intermetallic MgCd2Pr (Fm-3m, No. 225) by PBE → DOS within ~0.4 eV of E_F 1.693 states/eV per atom, spin polarisation of the electronic states near the Fermi level 74.94 %, G_H 22.92 GPa, isotropic Young's modulus in the Voigt–Reuss–Hill (VRH) scheme 59.24 GPa, elastic modulus C11 66.00 GPa, elastic modulus C12 38.44 GPa